trigonal ditantalum carbide (P-3m1, no. 164), K$_\text{Ta}$, chemical potentials bounded by the elemental phases or spontaneous vacancy formation, competing compounds not considered by PBEsol on r2SCAN geometries (remark: not checked against measurements) -> defect formation energy of dissolved K, Ta-rich chemical potentials, bulk K reference 7.62 eV, defect formation energy of dissolved K, C-rich chemical potentials, bulk K reference 6.62 eV
HfSiO4 (I41/amd), Re on Hf's site by DFT-r2SCAN -> r$_{min}$(Re–O), charge state q = +3 1.95 Å, displacement of Re from the lattice site in charge state +3 0.01 Å, r$_{min}$(Re–O), charge state q = +2 2.02 Å, displacement of Re from the lattice site in charge state +2 0.01 Å, r$_{min}$(Re–O), charge state q = +1 2.00 Å, displacement of Re from the lattice site in charge state +1 0.17 Å
hexagonal lanthanum sesquioxide (P-3m1, no. 164), Mn$_\text{La}$, charge +2, spin 1, about C3v symmetry, nucleus: O with 1 Mn at 1.73 Å and 3 La at 2.46 Å, 1.73 Å from the atom with the most spin by DFT-HSE06 -> ¹⁷O A-tensor eigenvalue of smallest magnitude -11.6 MHz, oxygen-17 hyperfine interaction tensor eigenvalue with the middle absolute value -11.6 MHz, oxygen-17 hyperfine interaction tensor eigenvalue farthest from zero 11.9 MHz, core spin-polarisation contribution to A$_{iso}$(¹⁷O) 3.29 MHz
β-PbF2(111), ligand transfer F* + SiHCl(CH3)2 → Cl* + SiHF(CH3)2, which hands Cl to a top Pb atom (originally bonded to 7 F), 1.35 nm² cell by ωB97M-V//r2SCAN+rVV10 (remark: not checked against measurements) -> adsorption energy before reaction (negative if bound) -0.50 eV
polar orthorhombic (Pca21) ZrO2 with Sn on 6.25% of the cation sites, (001) film at 0% biaxial strain, one quasi-random Zr30Sn2O64 cell by r2SCAN+rVV10 -> cell volume per cation 33.90 Å³, mean polar shift of the anions from ideal fluorite positions 0.279 Å, mean of the two in-plane normal stresses (positive in tension) 0.0 GPa
Zn$_{2}$SnO$_{4}$ (P$_{4122}$) with 6.25% of the Zn sites occupied by In (1.5×10²¹ cm⁻³), periodic supercell, dopant charge state q = 0, site next to 6 O, undoped r2SCAN cell parameters, site point group 2, SOC not included by TASK on r2SCAN geometries (remark: the same calculation in HSE06 missed its lab check; another form is close in energy, and other methods may prefer it) -> calculated Δ(E$_{C}$ − E$_{V}$) on doping for the host-like band edges -0.101 eV
luzonite Ga3AlAs4 (P-43m), Hf on Ga's site, an ordered alloy by DFT-HSE06 (remark: this method missed its lab check) -> most positive stable charge 1 e, lower limit of the stable charge states 0.00 e
GaP:Zn (F-43m, N_Zn = 3.9×10²⁰ cm⁻³, 1.56% of Ga sites), neutral dopants in a periodic supercell, undoped r2SCAN lattice parameters, without SOC by DFT-r2SCAN (remark: not checked against measurements) -> L-valley energy relative to the conduction band minimum in the undoped host 0.184 eV, conduction valley shift (E$_{L}$ − E$_{c}$)_doped − (E$_{L}$ − E$_{c}$)_undoped -0.004 eV, conduction valley offset ΔE$_{Γ}$ from the band edge (undoped host) 0.486 eV, shift of the Γ-point conduction band valley relative to E$_{C}$ after doping -0.006 eV